First-principles data

Formula & Case & Theory & Remark & Result \\
\hline
aqueous oxidation of the Si-H bond of SiH-H on an edge of a ten-atom cage cut from silicon and capped with H, as on a (100) face (a cluster model of silicon) by H2O2 with F⁻ & 3 additional explicit water molecules, 1 M preassociated etchant, stepwise oxidation & ωB97M-V/C-PCM//B3LYP-D4 & this method missed its lab check; the change with temperature is unreliable & log10 of the per-bond transition state theory rate in s⁻¹ at 80 °C with 1 M preformed etchant complex -6.8 \\
Si-N scission by HF with HCl (aqueous, SiCN modeled as the cluster Si(CH3)(NH2)2-NHSiH3) & 3 additional explicit water molecules, 1 M preassociated etchant, associative pathway & LC-ωPBE-D3(BJ)/SMD//B3LYP-D4 & this method missed its lab check; the change with temperature is unreliable; probably overstates the barrier, as another protonated group would leave first; ωB97M-V's Si-N barriers are far below those from measured etch rates & log10 of the per-bond transition state theory rate in s⁻¹ at 80 °C with 1 M preformed etchant complex 4.5 \\
aqueous OH⁻ scission of the corner Si-C bond of SiH-CH2 in the Si4(CH2)6 cage cluster (other corners H-terminated), modelling SiC & reactants plus 3 explicit H2O, etchant conc. 1 M, direct non-adduct route & PBE0-D3(BJ)/SMD//B3LYP-D4 & this method missed its lab check; the change with temperature is unreliable & per-bond log10 TST rate (rate in s⁻¹) for 1 M etchant at T = 80 °C -9.2 \\
wet-chemical Si-Ge bond oxidation in SiGe (SiH(GeH3)2-GeH3 cluster) by aqueous H2O2 containing HCl & microsolvated by 3 additional waters, 1 M etchant with its components preassociated, oxidation in a single step & LC-ωPBE-D3(BJ)/SMD//B3LYP-D4 & this method missed its lab check; the change with temperature is unreliable; ωB97M-V's barriers for Ge and SiGe are far above those from measured etch rates & log10 of the per-bond transition state theory rate in s⁻¹ at 80 °C with 1 M preformed etchant complex -12.3 \\
reaction SiF3-OTi(OH)3 + H2O (aqueous Si–O cleavage, Ti silicate cluster model) & 3 additional explicit water molecules, pure water, associative mechanism & LC-ωPBE-D3(BJ)/SMD//B3LYP-D4 & this method missed its lab check; the change with temperature is unreliable; the vibrations don't confirm a saddle; the metal has fewer neighbors than in many solids, so may react far more easily than its film; the metal may hold too few waters; forms with a further bridge, which can be much lower, were left out & per-bond log10 TST rate (rate in s⁻¹) in water alone at T = 80 °C 4.3; per-bond log10 TST rate (rate in s⁻¹) in water alone at T = 160 °C 4.2 \\
aqueous cleavage of the Ge-Ge bond of GeH(OH)2-GeH3 (a cluster model of germanium) by acid hydrolysis with H3O⁺ & reactants plus 3 explicit H2O, etchant conc. 1 M, direct non-adduct route & PBE0-D3(BJ)/SMD//B3LYP-D4 & this method missed its lab check; the change with temperature is unreliable; probably too high, as the hydronium must stay beside the bond; ωB97M-V's barriers for Ge and SiGe are far above those from measured etch rates & per-bond log10 TST rate (rate in s⁻¹) for 1 M etchant at T = 80 °C -16.7; per-bond log10 TST rate (rate in s⁻¹) for 1 M etchant at T = 160 °C -13.3 \\
H3O⁺-assisted hydrolysis of Si(GeH3)2(OH)–GeH3 (a cluster mimicking SiGe) at the Si–Ge bond in water & reactants plus 3 explicit H2O, etchant conc. 1 M, direct non-adduct route & LC-ωPBE-D3(BJ)/SMD//B3LYP-D4 & this method missed its lab check; the change with temperature is unreliable; probably too high, as the hydronium must stay beside the bond; ωB97M-V's barriers for Ge and SiGe are far above those from measured etch rates & per-bond log10 TST rate (rate in s⁻¹) for 1 M etchant at T = 80 °C -12.0; per-bond log10 TST rate (rate in s⁻¹) for 1 M etchant at T = 160 °C -9.5 \\
aqueous-phase hydrolysis of the Si-O linkage by water in the SiH(GeH3)2-OH cluster representing SiGe & 3 additional explicit water molecules, pure water, associative mechanism & PBE0-D3(BJ)/SMD//B3LYP-D4 & this method missed its lab check; the change with temperature is unreliable & per-bond log10 TST rate (rate in s⁻¹) in water alone at T = 80 °C -0.7; per-bond log10 TST rate (rate in s⁻¹) in water alone at T = 160 °C 0.2 \\
the aqueous cleavage of the Si-O bond of Si(GeH3)3-OH (a cluster model of SiGe) by acid hydrolysis with H3O⁺ & 3 further explicit waters, etchant at 1 mol/L, associative path & r2SCAN-D4/SMD//B3LYP-D4 & this method missed its lab check; the change with temperature is unreliable; probably too high, as the hydronium must stay beside the bond & per-bond log10 TST rate (rate in s⁻¹) for 1 M etchant at T = 80 °C 0.8; per-bond log10 TST rate (rate in s⁻¹) for 1 M etchant at T = 160 °C 1.4 \\
aqueous-phase hydrolysis of the Si-O linkage by water in the SiF3-OSiH3 cluster representing SiO2 & no explicit water beyond the model, etchant concentration 1 mol·L⁻¹, associative mechanism & DLPNO-CCSD(T)/CBS//B3LYP-D4 plus ωB97M-V/SMD solvation & this method missed its lab check; the change with temperature is unreliable & per-bond log10 TST rate (rate in s⁻¹) in water alone at T = 80 °C -6.3; per-bond log10 TST rate (rate in s⁻¹) in water alone at T = 160 °C -3.6 \\
Ti–O bond cleavage in Ti(OH)3-OTi(OH)3 (a cluster model of TiO2) by F⁻ in aqueous solution & no additional explicit waters, 1 M etchant, path with the incoming group binding the metal first & LC-ωPBE-D3(BJ)/SMD//B3LYP-D4 & this method missed its lab check; the change with temperature is unreliable; the metal has fewer neighbors than in many solids, so may react far more easily than its film; the metal may hold too few waters; with so few waters the barrier may be far off; ωB97M-V's barriers on metals are below measured ones; forms with a further bridge, which can be much lower, were left out & per-bond log10 TST rate (rate in s⁻¹) for 1 M etchant at T = 80 °C 5.6 \\
aqueous Si(OH)3-OSiH3 + H3PO4 reaction (Si–O cleavage, SiO2 cluster model) & no explicit water beyond the model, etchant concentration 1 mol·L⁻¹, associative mechanism & LC-ωPBE-D3(BJ)/SMD//B3LYP-D4 & this method missed its lab check; the change with temperature is unreliable & per-bond log10 TST rate (rate in s⁻¹) for 1 M etchant at T = 80 °C 0.2; per-bond log10 TST rate (rate in s⁻¹) for 1 M etchant at T = 160 °C 0.7 \\